{"formula": "theta-Al2O3", "case": "H_i center, charge 0, spin 1/2, about Cs symmetry, nucleus: Al with 4 O at 1.76 to 1.82 Å and 1 H at 1.98 Å, 1.98 Å from the atom with the most spin, mean of 2 alike", "xc": "PBEsol on HSE06 geometries", "remark": "this charge is never the stable one", "e²qQ/h of ²⁷Al [MHz]": 4.32, "N↑ − N↓ in the atom's Voronoi cell [electrons]": 0.029}
{"formula": "gaseous Fe(triaz)3", "case": "triaz: 1,3-diisopropyltriazenido", "xc": "PBE0-D3(BJ)", "remark": "a ground state's spin is unsure", "dipole moment μ [D]": 0.20, "HOMO energy, E_HOMO [eV]": -5.70, "calculated HOMO–LUMO gap [eV]": 4.36, "vibrational zero-point energy [kJ mol⁻¹]": 1621.3, "standard absolute molar entropy, 298 K [J/(mol K)]": 860, "strongest infrared absorption peak, harmonic wavenumber [cm⁻¹]": 1425}
{"formula": "single F-for-O substitution in amorphous-phase In2O3", "case": "charge state +1, fluoride ion, F–In bond lengths 2.13, 2.23 and 2.33 Å", "xc": "DFT-r2SCAN", "remark": "a learned potential made the glass", "harmonic wavenumber of the highest localised defect vibration (host immobilised) [cm⁻¹]": 359, "Bader charge on that F atom [e]": -0.79}
{"formula": "the reaction Rh(acac)3* → Rh(CH3C(O)CC(CH3)O)(acac)2* + H* on Al/Rh-terminated RhAl(110)", "case": "acac: acetylacetonate", "xc": "harmonic transition-state theory on r2SCAN+rVV10//rev-vdW-DF2", "remark": "the same calculation in rev-vdW-DF2 missed its lab check on barriers; the surface itself rearranges; close to its periodic image, so may depend on the cell's size", "log10 of the backward rate constant in site⁻¹ s⁻¹ at 300 °C and unit coverages": -14.9}
{"formula": "the reaction Ni(iPr-dad)2* + O* → Ni(CH3CH(CH3)NCHCHNC(CH3)CH3)(iPr-dad)* + OH* on Ni(111)", "case": "iPr-dad: 1,4-diisopropyl-1,4-diazabutadiene", "xc": "harmonic transition-state theory on optB88-vdW//rev-vdW-DF2", "remark": "the same calculation in rev-vdW-DF2 missed its lab check on barriers", "log10 of the backward rate constant in site⁻¹ s⁻¹ at 300 °C and unit coverages": -1.1}
{"formula": "Ruddlesden-Popper Sr4Hf3O10", "case": "stress-free, space group P21/c, the ideal Ruddlesden-Popper cell's axes a ≤ b", "xc": "PBEsol on r2SCAN+rVV10 geometries", "remark": "this method missed its lab check; the Ruddlesden-Popper cell can't hold tilts that may lower it", "a-axis high-frequency permittivity ε_∞": 4.28, "ε_∞ (E ∥ b)": 4.28, "electronic (ion-clamped) permittivity along c": 4.26}
{"formula": "an extra Cu atom in amorphous Zr2Al2O7", "case": "charge 0, mean over cells' lowest sites", "xc": "DFT-r2SCAN", "remark": "this method missed its lab check; a learned potential made the glass; charge or spin leaves the guest in some cells", "first-neighbour distance of the Cu atom [Å]": 1.90}
{"formula": "bare W(110)", "case": "reaction [C2H6N]* + AlMe3 → Me* + [C2H6N]AlMe2 (AlMe3 = trimethylaluminium) at a full inhibitor layer of bis(dimethylamino)dimethylsilane (bound by SiMe2(NMe2)2 → SiC4H12N* + C2H6N*; 1.3 per nm²), 1.48 nm² cell", "xc": "rev-vdW-DF2//r2SCAN+rVV10", "remark": "not checked against measurements", "reaction energy from the separated reactants to the separated products [eV]": 0.08}
{"formula": "MgF2 surface with (110) orientation", "case": "reaction Mg* + 2 F* + HBr(g) → Mg vacancy + MgFBr(g) + HF(g) at a top Mg atom (originally bonded to 5 F), in-plane supercell area: 1.58 nm2", "xc": "r2SCAN+rVV10", "remark": "this method missed its lab check on which materials etch", "overall energy of reaction per atom etched [eV]": 5.90}
{"formula": "clean copper (111) surface", "case": "reaction HfCpCl3 → HfCl3* + C5H5* (HfCpCl3 = trichloro(cyclopentadienyl)hafnium) at a full inhibitor layer of aniline (bound by aniline → C6H6N* + ½ H2; 5.4 per nm²), less one molecule per cell,, 1.48 nm² periodic slab model", "xc": "rev-vdW-DF2//r2SCAN+rVV10", "remark": "not checked against measurements; the top may be a constrained point on the way into the layer", "TS energy relative to separated reactants [eV]": 2.12, "activation barrier from the adsorbed state [eV]": 2.65, "change in transition-state energy due to the inhibitor (inhibited − uninhibited, most favorable site on each) [eV]": 1.81}
{"formula": "amorphous In-Zn-O with In:Zn = 1:3", "case": "O atom (neighbours Zn at 1.97 Å (which has 4 O), Zn at 1.99 Å (4 O), Zn at 2.01 Å (5 O), Zn at 2.02 Å (4 O)), defect-free, melt-quenched sample 3, broadened by 1 eV, energy scale aligned to the experimental peak of ZnO", "xc": "r2SCAN with half a core hole", "remark": "such values missed their lab check; a learned potential made the glass", "onset energy of the oxygen K-edge NEXAFS spectrum at the 0.25 Mb level [eV]": 531.32, "normalized first moment of the O K-edge XAS spectrum over 528–548 eV [eV]": 538.96, "O K-edge XANES peak energy (peak 1 of 4) [eV]": 533.0, "O K-edge absorption peak energy (2nd of 4 peaks) [eV]": 537.5, "E_peak (O K-edge absorption, peak 3 of 4) [eV]": 542.8, "energy position of peak 4 of 4 in the O K-edge X-ray absorption near-edge structure [eV]": 546.7}
{"formula": "the gas-phase reaction PBr2 → PBr + Br", "xc": "ωB97M(2)//PBE0-D3(BJ)", "reaction enthalpy for bond cleavage at 298 K [kJ mol⁻¹]": 258.5}
{"formula": "β-Si3N4", "case": "C_Si-Al_Si pair, charge -1, Cs symmetry, local vibrational mode: the highest of 2, in a phonon gap", "xc": "DFT-r2SCAN", "KE(defect C)/KE(mode)": 0.24, "modal KE fraction (N neighbour, 1.58 Å from defect C)": 0.15, "fraction of the mode's kinetic energy on an N atom 1.56 Å from the defect's C (larger fraction of 2 such atoms)": 0.12, "mode kinetic energy fraction on N at 1.56 Å from the defect C atom (lower value of 2 such neighbors)": 0.10, "modal KE fraction (N neighbour, 1.45 Å from defect C)": 0.02, "vibration angle of the defect's C atom with respect to the c-axis [degrees]": 90}
{"formula": "gas-phase dissociation GaMe3(NCMe) → GaMe2(NCMe) + CH3", "case": "NCMe: acetonitrile", "xc": "ωB97M-V//ωB97X-D3(BJ)", "remark": "not checked against measurements", "bond strength (BDE, 0 K) [eV]": 3.33}
{"formula": "amorphous In-Ga-Zn oxide (In:Ga:Zn = 5:1:3)", "case": "O atom (bonded to 3 In and 1 Zn at 2.00 to 2.18 Å), defect-free, quenched sample 2", "xc": "DFT-r2SCAN", "remark": "such values missed their lab check; a learned potential made the glass", "nuclear quadrupole coupling constant C_Q of ¹⁷O [MHz]": 2.20, "η_Q": 0.50}
{"formula": "T-phase (P42/nmc) ZrO2 (112) film with 8 layers of metal ions and vacuum on both sides", "case": "indexed with a = 3.6 Å, b = 3.6 Å, c = 5.2 Å, coverage of 2 H2O per 37 Å² on each surface", "xc": "r2SCAN+rVV10", "remark": "not checked against measurements; it may have no barrier to the lower form; sensitive to the arrangement of H; only metastable; the k-mesh can miss a band edge", "E_vac − E_VBM averaged over both surfaces [eV]": 6.99, "electron affinity E_vac − E_C (avg. of both sides) [eV]": 2.24, "calculated band gap E_g (counting any surface states) [eV]": 4.8}